First-principles data

| Compound | Symmetry | System | Functional | Remark | Result |
|---|---|---|---|---|---|
| Ni4Mo3WSe16 | C2 | - | PBEsol | - | energy of formation -0.3 eV per atom |
| MgZr3N4 | Pm-3m | - | PBEsol | - | Poisson's ratio (Hill average) 0.215; longitudinal speed of sound in a polycrystal 8.643 km/s; transverse speed of sound in a polycrystal 5.205 km/s; elastic Debye temperature 759.7 K |
| ZrNbVN3 | Imm2 | - | MACE-MPA-0 (machine-learned potential) | - | lowest optical phonon at the zone centre (negative if imaginary) -81.62 cm⁻¹ |
| ordered W0.75Mo0.25S2 | Imm2 | -2% (010) biaxial strain | rev-vdW-DF2 | doubtful | mean electron mass 0.50 electron masses |
| ordered Hf1.5Ti0.5Au3 | Amm2 | - | r2SCAN+rVV10 | - | density of states within about 0.2 eV of the Fermi level 0.511 states/eV per atom; spin polarisation near the Fermi level -1.32 %; largest spin moment on one atom 1.019 μB |
| Y2MnS4 | Cmc21 | ↑↓↑↓ spin stacking of (001) planes | HSE06 | - | net moment 0.0 μB per atom |
| In4GeBi2Te | I-42m | - | LDA | - | calculated band gap 0.0 eV |
| CH3F | P21/c | external pressure of 2 GPa | rVV10 | doubtful: the cells may differ in a second way, such as a distortion that only some of them made, so their differences needn't come from the stated change | lattice constant a 3.882 Å; lattice constant b 6.762 Å; lattice constant c 6.258 Å; density 1.488 g/cm³; change in volume -13.46 % |
| ordered MoSe0.25Te1.75 | P3m1 | - | LDA | doubtful: it includes the strain energy of another functional's geometry | energy of formation -0.3 eV per atom |
| Mg3Co4Ga | P4/mmm | - | rMS-RPBEl | doubtful: it relaxed to a cell whose proportions differ from the given one's by over 8% | volume 14 Å³ per atom |
| W5Cr4 | I4/mmm | - | SOGGA | - | density of states within about 0.2 eV of the Fermi level 0.570 states/eV per atom |
| Ni5LiP | P4/mmm | uniaxial [110] strain of +1.5% | PBEsol | - | net moment 0.1 μB per atom |